Task: estimate the r2SCAN meta-GGA result for Ta substituting for Al at the Σ5 (310)[001] symmetric tilt grain boundary in θ-CuAl2 (substituting on the most open Al site, one solute atom per 0.91 nm²) (remark: not checked against measurements).
Answer: energy change on moving the solute from a substitutional site in bulk CuAl₂ to the segregation site -0.40 eV